First-principles data

InGaZnO<sub>4</sub> (amorphous, quench rate = 270 K/ps), Ga atom (bonded to 4 O at 1.82 to 1.86 Å), defect-free, quenched sample 6 / LAK on r2SCAN geometries (remark: such values missed their lab check; a learned potential made the glass) / ⁷¹Ga C_Q 11.9 MHz